DFT results

MgIr2Al2 (P4/mbm) was studied in r2SCAN, where its Bader partial charge averaged over Mg sites equals 1.61 e, its Bader partial charge averaged over Ir sites equals -2.88 e and its Bader partial charge averaged over Al sites equals 2.08 e.